r2SCAN meta-GGA predicts that trigonal Au₂CrO₂ (space group P3̄m1) (biaxially strained by +1% in the (0001) plane, cell otherwise fixed) has a mean distance to the nearest neighbour of 2.092 Å, a shortest distance from O to its first shell of neighbours of 1.970 Å and a longest distance from O to its first shell of neighbours of 1.970 Å.

r2SCAN meta-GGA predicts that hexagonal BaCuAs (space group P6₃/mmc) has a volume of 25.1 Å³ per atom.

r2SCAN meta-GGA predicts that rhombohedral AuInO₂ (space group R3̄m) has a density of 9.676 g/cm³, a mean distance to the nearest neighbour of 2.083 Å, a lattice constant a of 3.319 Å, a lattice constant c of 18.55 Å and a mean distance from the In site to its 6 nearest neighbours of 2.181 Å.

LAK predicts that rhombohedral Nb₂AuC (space group R3̄m) has a density of states within about 0.2 eV of the Fermi level of 0.485 states/eV per atom and a mean Fermi velocity of 4.906 10⁵ m/s.

HSE06 hybrid DFT gives trigonal InAl₃SbAs₃ (space group P3m1) ((101̄0) in-plane biaxial strain of +3%) a calculated band gap of 0.71 eV.

revTPSS gives hexagonal LiSrAs (space group P6₃/mmc) a formation energy of -1.10 eV per atom.

HSE06 hybrid DFT gives orthorhombic Ba₂Mn₄Pb₃Ge (space group Amm2) (remark: not the ground state) a density of states within about 0.4 eV of the Fermi level of 0.279 states/eV per atom, a spin polarisation near the Fermi level of -0.98 % and a largest spin moment on one atom of 4.473 μB.

GFN1-xTB (tight binding) predicts that hexagonal NbSe₂ (space group P6₃/mmc) (remark: without LO-TO splitting) has a highest zone-center phonon frequency of 273 cm⁻¹.